| crystal | case | functional | remark | result |
|---|---|---|---|---|
| the reaction RhCl(PF3)2* + B* → Rh(PF3)2* + BCl* on Rh(111) | - | rev-vdW-DF2 | this method missed its lab check | activation barrier with respect to the separately adsorbed reactants 0.40 eV |
| a 6-atom Mo cluster on a free monolayer of MoS2, with one top S in 16 missing | lowest form found, unreacted with the surface | DFT-PBEsol | the same calculation in r2SCAN+rVV10 missed its lab check | E/atom above the bulk metal 2.12 eV; binding energy per atom relative to free atoms (positive = bound) 5.00 eV |
| gas-phase formation of SiHCl₂OCH₃ and HCl from SiHCl₃ and CH₃OH by protonolysis | - | r2SCAN-D4//ωB97X-D3(BJ) | the same calculation in ωB97M-V missed its lab check on activation energies | enthalpy of the singlet transition state relative to the separated reactants at 298 K 39.9 kJ/mol |
| gaseous SiF(NHMe) | name: fluoro(methylamido)silicon | ωB97X-D3(BJ) | - | silicon–fluorine distance 1.630 Å; silicon–nitrogen distance 1.701 Å; bond angle ∠(F–Si–N) 100 ° |